orthorhombic CaRhFeP₂ (F222, no. 22) by MS1 => computed E_g 0.0 eV
rhombohedral Mg₂HgZn₂Se₅ (R3m, no. 160), (112̄0) facet, 4.1 Å thick film by PBEsol => computed E_g 2.2 eV
hexagonal TaAu₅ (P6̄2m, no. 189), (101̄0) facet, 4.3 Å thick film by HSE12s => computed E_g 0.0 eV
tetragonal Ag₂SiAs₂ (I4̄2d, no. 122), (1 1 0) facet, 14.4 Å thick film by HSE06 => computed E_g 1.4 eV
Cr2Pd2C (R-3m) by r2SCAN+rVV10 => computed E_g 0.0 eV
Sr₃Al₂Ge₂, film, in (010) orientation,, ~7 Å thick by r2SCAN => computed E_g 0.0 eV
orthorhombic Pb₅SnSe₆ (Amm2, no. 38) by BEEF-vdW => computed E_g 0.8 eV
orthorhombic SnHg₃Se₄ (Pmn2₁, no. 31) by HISS+SOC => computed E_g 1.4 eV
tetragonal KHBr₂ (I4/mcm, no. 140), (1 0 0) facet, 14.5 Å thick film by HISS+SOC => computed E_g 5.9 eV
MgHgS2 (Pna21), (100) surface, 3.5 Å film by HSE06 => computed E_g 3.1 eV
Ti2CoAl (R3m) by HSE06 => computed E_g 0.0 eV
orthorhombic Sc₂Se₃ (Fddd, no. 70), (0 0 1) facet, 5.7 Å thick film by N12 => computed E_g 1.1 eV; vs observed: bulk Sc2Se3 (Fddd): band gap = 2.13 eV
SrCaAg (I4mm), (100) surface, 9.5 Å film by HSE06 => computed E_g 0.0 eV
triclinic LiCdBO₃ (P1̄, no. 2), (1 1 0) facet, 4.4 Å thick film by GAM => computed E_g 2.6 eV
monoclinic Al₂S₂Se (C2/m, no. 12) by rev-vdW-DF2 => computed E_g 1.9 eV
monoclinic Ag₅F₃Br₂ (C2/m, no. 12), (1 0 0) facet, 5.1 Å thick film by r2SCAN => computed E_g 1.5 eV